Calculated properties

optB88-vdW run on W9VNbTa (Imm2, No. 44) (remark: doubtful: it includes the strain energy of another functional's geometry) finished: ΔEf = -0.08 eV per atom
HSE06 hybrid DFT run on Hf2VSe6 (P-31m, No. 162) (remark: doubtful: it includes the strain energy of another functional's geometry) finished: ΔEf = -1.27 eV per atom
r2SCAN meta-GGA run on CoRhLaAs2 (P4/nmm, No. 129) finished: ΔEf = -0.94 eV per atom
DFT (PBEsol) run on Ga5Al3N4P4 (P1, No. 1) (remark: doubtful: it relaxed to a cell whose proportions differ from the given one's by over 8%) finished: ΔEf = -0.51 eV per atom
r2SCAN meta-GGA run on AgCuLi10O8 (C2/m, No. 12) finished: ΔEf = -1.72 eV per atom
r2SCAN+D3(BJ)-ATM run on BaBiBO4 (barium bismuth oxyborate) (C2/m, No. 12) finished: ΔEf = -2.41 eV per atom
DFT (PBEsol) run on MgSc2Ge2 (P4/mbm) finished: ΔEf = -0.76 eV per atom
r2SCAN+rVV10 run on Sn4Cu4Pd3Ni5 (Pmmm, No. 47) finished: ΔEf = -0.15 eV per atom
HSE06 hybrid DFT run on InSc2Y3N6 (Pmm2, No. 25) (remark: doubtful: it includes the strain energy of another functional's geometry) finished: ΔEf = -1.57 eV per atom
BEEF-vdW run on AlGaPd2Mg4 (P-6m2, No. 187) (remark: doubtful: it includes the strain energy of another functional's geometry) finished: ΔEf = -0.45 eV per atom
BEEF-vdW run on RuY3Ba (Pmma, No. 51) (remark: doubtful: it includes the strain energy of another functional's geometry) finished: ΔEf = -0.15 eV per atom
rev-vdW-DF2 run on Ni5AsTeSe (Cmcm, No. 63) finished: ΔEf = -0.22 eV per atom
vdW-DF3-opt2 run on Ti7Rh (Immm) (remark: doubtful: it includes the strain energy of another functional's geometry) finished: ΔEf = -0.21 eV per atom
r2SCAN meta-GGA run on Mg2Sn2Pb4Te3S5 (P1, No. 1) finished: ΔEf = -0.67 eV per atom
r2SCAN meta-GGA run on CrB-type YGe (Cmcm, No. 63) finished: ΔEf = -1.00 eV per atom
r2SCAN meta-GGA run on ZnScMg2 (P4mm, No. 99) finished: ΔEf = -0.15 eV per atom